crystal  system  method  remark  infrared intensity (per cell, field normal to the surface) [km/mol]
hydroxylated (101) face of α-cristobalite SiO2 with 4.9 OH nm⁻² present as single silanols  band of the O-H stretch of weakly hydrogen-bonded OH bonded to Si (the lower in wavenumber of 2 such; one mode per cell) at the reacting site before the step Al-O-H* + HfCl4 → Al-O-HfCl3* + HCl (earlier: AlMe3 monomer binds at O-H and loses Me as CH4, then H2O replaces the grafted group's Me with OH, releasing CH4 (twice)), 1.6 nm² surface cell  r2SCAN+rVV10  not checked against measurements  16
H/Si(100)-(2×1) at 1 ML coverage (one H on each dimerized Si)  band of the umbrella of CH3 bonded to C (mixed with the wag of CH2 bonded to C and N; 7 modes per cell) at the reacting site after the step Si-H* + Hf(NEt2)4 → Si-Hf(NEt2)3* + HNEt2, 1.2 nm² surface cell  DFT-PBEsol  not checked against measurements; the product may have lower forms  11
(0001) surface of β-Si3N4 bearing 6.0 NH2 and 6.0 NH per square nanometer  band of the bend of NH bonded to two Si (the lower in wavenumber of 2 such; one mode per cell) at the reacting site after the step N-H* + SiHCl3 → N-SiHCl2* + HCl, 1.5 nm² surface cell  DFT-PBEsol  not checked against measurements; the product may have lower forms  1.3